[HISS] Ge dangling bond (backed by three Ge) with added F near the nitrided GeO2/Ge(001) interface, z = 0.9 Å into Ge, with z = 0 at interface 2 (remark: one site in one model; one charge is only metastable; a lower structure may be missing; the defect moves or rebonds away from this site; the same calculation in HSE06 missed its lab check): E_t − E_v (0/-1), Ge = 3.46 eV